{"compound": "amorphous In-Ga-Zn oxide (In:Ga:Zn = 1:2:1)", "system": "Zn atom (neighbours O at 1.92, 1.94, 2.05 and 2.23 Å; nearest metal Zn at 2.90 Å; 2.14 Å from the defect) at an O vacancy (charge +1; the missing O was bonded to 1 In, 1 Ga and 1 Zn; nearest metals Ga at 1.9 Å, In at 2.1 Å, Zn at 2.1 Å, Zn at 3.4 Å and Ga at 3.5 Å)", "method": "HSE06 on r²SCAN geometries", "remark": "not checked against measurements; a learned potential made the glass; the isotropic part lacks core polarization; this form is never the stable one in HSE06", "isotropic ⁶⁷Zn hyperfine coupling [MHz]": 27.0, "principal ⁶⁷Zn hyperfine value (smallest in size) [MHz]": 24.9, "principal ⁶⁷Zn hyperfine value (middle in size) [MHz]": 25.6, "principal ⁶⁷Zn hyperfine value (largest in size) [MHz]": 30.6}
{"compound": "a-Ga-Zn-O (cation ratio Ga:Zn = 1:5)", "system": "Zn atom (neighbours O at 1.85, 1.93 and 1.96 Å; nearest metal Ga at 2.73 Å; 2.16 Å from the defect) at an O vacancy (charge +1; the missing O was bonded to 4 Zn; nearest metals Zn at 1.8 Å, Zn at 2.0 Å, Zn at 2.2 Å, Zn at 2.7 Å and Zn at 3.6 Å)", "method": "HSE06 on r²SCAN geometries", "remark": "not checked against measurements; a learned potential made the glass; the isotropic part lacks core polarization; this form is never the stable one in HSE06", "isotropic ⁶⁷Zn hyperfine coupling [MHz]": 16.3, "principal ⁶⁷Zn hyperfine value (smallest in size) [MHz]": 13.1, "principal ⁶⁷Zn hyperfine value (middle in size) [MHz]": 14.9, "principal ⁶⁷Zn hyperfine value (largest in size) [MHz]": 21.1}